DFT results

When wallisite (CuPbTlAs2S5) is calculated with r2SCANh, the ε(0) is 21.